{"formula": "La3BiO7", "sg": "Cmcm", "case": "(110) surface, ending in half a plane of O over 3 O, from the bulk band edges", "xc": "r2SCAN", "electron affinity [eV]": 3.99}
{"formula": "triclinic Ca3Fe4V6O24 (001)", "sg": "P-1, triclinic", "case": "outermost layer FeO2, subsurface V, from the bulk band edges", "xc": "HSE06", "electron affinity [eV]": 4.60}
{"formula": "orthorhombic Ba5ZrN4F2 (100)", "sg": "Amm2, orthorhombic", "case": "outermost layer BaF2, subsurface Ba2N, from the bulk band edges", "xc": "r2SCAN", "remark": "The ionisation energy lies outside the usual range, so it may be wrong", "electron affinity [eV]": 0.39}
{"formula": "cubic Ba2InNbO6 (100)", "sg": "Fm-3m, cubic", "case": "outermost layer InNbO4, subsurface O, from the bulk band edges", "xc": "HSE06", "electron affinity [eV]": 1.74}
{"formula": "monoclinic C10H12Co2N2O10 (010)", "sg": "P21/c, monoclinic", "case": "outermost layer half a layer of H, subsurface half a layer of CN, half a layer of CH, half a layer of CH, H, half a layer of CN, H, C, O, O, half a layer of H and C, from the bulk band edges", "xc": "HSE06", "electron affinity [eV]": 2.95}
{"formula": "monoclinic SrHf(AsO4)2 (001)", "sg": "C2/m, monoclinic", "case": "outermost layer half a layer of Sr, subsurface O, from the bulk band edges", "xc": "HSE06", "electron affinity [eV]": 0.32}
{"formula": "Ba4Zr3O10", "sg": "I4/mmm", "case": "(100) surface, ending in Ba4Zr3O10 over Ba4Zr3O10, from the bulk band edges", "xc": "HSE06", "electron affinity [eV]": 0.58}
{"formula": "BaSi7P10", "sg": "P1", "case": "(01-1) surface, ending in P over Si, from the bulk band edges", "xc": "HSE06", "electron affinity [eV]": 4.65}
{"formula": "MgInBr3", "sg": "Pnma", "case": "(001) surface, ending in Br over In, from the bulk band edges", "xc": "r2SCAN+rVV10", "electron affinity [eV]": 3.67}
{"formula": "cubic NiCoCr4S8 (310)", "sg": "F-43m, cubic", "case": "outermost layer half a layer of Cr2S4, subsurface 2 S, from the bulk band edges", "xc": "HSE06", "electron affinity [eV]": 5.15}
{"formula": "calcite-type VBO3 (10-11)", "sg": "R-3c, rhombohedral", "case": "outermost layer half a layer of BO, subsurface O, from the bulk band edges", "xc": "r2SCAN+U", "electron affinity [eV]": 4.97}
{"formula": "åkermanite (Ca2MgSi2O7)", "case": "(001) facet, outermost layer half a layer of Ca, subsurface 2 O, from the bulk band edges", "xc": "r2SCAN", "electron affinity [eV]": -1.11}
{"formula": "monoclinic CaCo3(P2O7)2 (100)", "sg": "P21/c, monoclinic", "case": "outermost layer O (out of PO), subsurface half a layer of Ca, P (out of PO) and O, from the bulk band edges", "xc": "HSE06", "electron affinity [eV]": 3.13}
{"formula": "triclinic In4Sn3O12 (310)", "sg": "P1, triclinic", "case": "outermost layer SnO3, subsurface In3Sn2O6, from the bulk band edges", "xc": "HSE06", "electron affinity [eV]": 4.78}
{"formula": "monoclinic Ba2TiS4 (010)", "sg": "P21/m, monoclinic", "case": "outermost layer S, subsurface Ba2TiS2, from the bulk band edges", "xc": "HSE06", "electron affinity [eV]": 3.15}
{"formula": "cubic Mg6GeO8 (100)", "sg": "Fm-3m, cubic", "case": "outermost layer O, subsurface Mg4O2, from the bulk band edges", "xc": "r2SCAN", "electron affinity [eV]": 0.84}